With HSE, we obtain for Hf3Si (space group I4/mmm) a density of states within about 0.2 eV of the Fermi level of 0.425 states/eV per atom and a mean Fermi velocity of 5.237 10⁵ m/s.
Calculations on Cu3CeBi2 (space group P-3m1) with r²SCAN yield a density of states within about 0.2 eV of the Fermi level of 0.833 states/eV per atom, a spin polarisation near the Fermi level of 87.72 % and a largest spin moment on one atom of 1.092 μB.
With SCAN, we obtain for Mg2GaGe (space group Amm2) a density of states within about 0.2 eV of the Fermi level of 0.183 states/eV per atom and a mean Fermi velocity of 9.064 10⁵ m/s.
Calculations on PdPtAuCu2 (space group Cm) (at 10 GPa) with DFT-LDA yield a density of states within about 0.2 eV of the Fermi level of 0.442 states/eV per atom.
Calculations on YZrTe (space group P4/nmm) (on the lattice of ScZrTe) with DFT-LDA yield a density of states within about 0.2 eV of the Fermi level of 0.541 states/eV per atom.
With r2SCAN+rVV10, we obtain for Li2Ni3Si (space group R-3m) a density of states within about 0.2 eV of the Fermi level of 0.430 states/eV per atom.
With GGA-PBEsol, we obtain for HfCuIn (space group Immm) a density of states within about 0.2 eV of the Fermi level of 0.698 states/eV per atom, a Drude plasma energy (mean over directions) of 4.582 eV and a resistivity times mean free path, ρλ (mean over directions) of 10.82 10⁻¹⁶ Ω m².
With HSE, we obtain for ReNiB2 (space group Amm2) a density of states within about 0.2 eV of the Fermi level of 0.207 states/eV per atom, a mean Fermi velocity of 5.381 10⁵ m/s, a shear modulus (Hill average) of 142.9 GPa, a Young's modulus (Hill average) of 375.9 GPa, a Poisson's ratio (Hill average) of 0.315 and a longitudinal speed of sound in a polycrystal of 6.550 km/s.